1. NbPtSi/AlGaAs2(001) metal-semiconductor junction: r²SCAN with HSE06 band edges (remark: this method failed its lab check) Schottky barrier height for electrons 0.95 eV, Schottky barrier height for holes 0.79 eV
2. polar orthorhombic hafnia-structured ZrO2(210)–Cu(001) interface: r²SCAN+rVV10 (remark: this method failed a lab check: a work of adhesion's change between two substrates) work of separation (WoS) 1.17 J m-2, W_adh (upper limit 2 × metal surface energy) 1.17 J m-2, θ_c 115 degrees [measured: Cu on ZrO2: work of adhesion = 0.65 J/m² (liquid metal)]
3. interface between a-LaO0.91N0.39 and InSb: r²SCAN with hybrid band edges (remark: a learned potential made the glass; this method failed its lab check) conduction-band offset ΔE_c (barrier for electrons) 2.077 eV, valence-band offset ΔE_v (barrier for holes) 0.706 eV
4. Pnma GeSe(001) on F-43m GaSb(110): r²SCAN+rVV10 with HSE06 band edges valence-band edge of GeSe above that of GaSb -0.13 eV, conduction-band edge of GeSe above that of GaSb 0.58 eV
5. HfN(100) on top of Ag2F(10-10): r²SCAN+rVV10 work of interfacial separation 2.68 J m-2, shortest interatomic distance across the interface 1.98 Å, contact potential -2.79 eV
6. monolayer GaSe on Bi(0001): r²SCAN+rVV10 with HSE06 band edges (remark: this method failed a lab check: a barrier's change between two contacts, against spectra) Schottky barrier height for electrons 0.667 eV, Schottky barrier height for holes 2.32 eV
7. PbS(110)/tetragonal HfO2(100): r²SCAN+rVV10 with HSE06 band edges valence-band edge of PbS above that of HfO2 2.71 eV
8. crystalline Mo3TaN4 on amorphous HfO2 with 4.5 O/nm² between them: DFT-r2SCAN (remark: a learned potential made the glass; this method failed its lab check) WF_eff 4.970 eV